At the DFT-r2SCAN level, LaPtCuSn2 (space group P21/m) shows a principal EFG component Vzz at the Pt site of -4.15 ×10²¹ V/m² and an EFG asymmetry parameter η at the Pt site of 0.23.
At the DFT-r2SCAN level, the lanthanum gold silicide LaAu2Si (space group Cmcm) shows a principal EFG component Vzz at the Au site of -12.7 ×10²¹ V/m² and an EFG asymmetry parameter η at the Au site of 0.51.
At the DFT-r2SCAN level, La3Au2Ga3 intermetallic (space group Cmcm) shows a principal EFG component Vzz at the Au site of 36.0 ×10²¹ V/m², an EFG asymmetry parameter η at the Au site of 0.15, an Au NQCC (absolute value) of 476 MHz and a highest nuclear quadrupole resonance frequency of gold of 239 MHz.
According to DFT-r2SCAN, LaMg4Ir2 intermetallic (space group P42/mnm) has a principal EFG component Vzz at the Ir site of -22.6 ×10²¹ V/m², an EFG asymmetry parameter η at the Ir site of 0.12, an Ir NQCC (absolute value) of 445 MHz and a highest nuclear quadrupole resonance frequency of iridium of 223 MHz.
According to DFT-r2SCAN, Fe5CoPt2 intermetallic (space group I4/mmm) has a principal EFG component Vzz at the Pt site of -2.89 ×10²¹ V/m² and an EFG asymmetry parameter η at the Pt site of 0.08.
At the DFT-r2SCAN level, LaTiPt2Zn (space group I-4m2) shows a principal EFG component Vzz at the Pt site of -30.7 ×10²¹ V/m² and an EFG asymmetry parameter η at the Pt site of 0.98.
At the DFT-r2SCAN level, the scandium iridium boride ScIr3B4 (space group P63/m) shows a principal EFG component Vzz at the Ir site of 16.1 ×10²¹ V/m², an EFG asymmetry parameter η at the Ir site of 0.67, an Ir NQCC (absolute value) of 318 MHz and a highest nuclear quadrupole resonance frequency of iridium of 171 MHz.
At the DFT-r2SCAN level, Pd3AuSn2 intermetallic (space group P-3m1) shows a principal EFG component Vzz at the Au site of -7.97 ×10²¹ V/m², an EFG asymmetry parameter η at the Au site of 0.00, an Au NQCC (absolute value) of 105 MHz and a highest nuclear quadrupole resonance frequency of gold of 52.7 MHz.
According to DFT-r2SCAN, Mn2NiPt9 intermetallic (space group P4/mmm) has a principal EFG component Vzz at the Mn site of -0.11 ×10²¹ V/m², a Mn NQCC (absolute value) of 0.849 MHz, a highest nuclear quadrupole resonance frequency of manganese of 0.255 MHz, a principal EFG component Vzz at the Ni site of 5.65 ×10²¹ V/m² and an EFG asymmetry parameter η at the Ni site of 0.00.
According to DFT-r2SCAN, YAu2Zn2Ga2 intermetallic (space group R-3m) has a principal EFG component Vzz at the Au site of 18.7 ×10²¹ V/m², an EFG asymmetry parameter η at the Au site of 0.00, an Au NQCC (absolute value) of 248 MHz and a highest nuclear quadrupole resonance frequency of gold of 124 MHz.
At the DFT-r2SCAN level, the calcium aluminum iridium oxide CaAlIrO6 (space group P-31c) shows a principal EFG component Vzz at the Ir site of 9.95 ×10²¹ V/m², an EFG asymmetry parameter η at the Ir site of 0.41, an Ir NQCC (absolute value) of 196 MHz and a highest nuclear quadrupole resonance frequency of iridium of 101 MHz.
At the DFT-r2SCAN level, the yttrium titanium iridium oxide YTiIrO6 (space group C2/c) shows a principal EFG component Vzz at the Ir site of 13.6 ×10²¹ V/m², an EFG asymmetry parameter η at the Ir site of 0.32, an Ir NQCC (absolute value) of 269 MHz and a highest nuclear quadrupole resonance frequency of iridium of 137 MHz.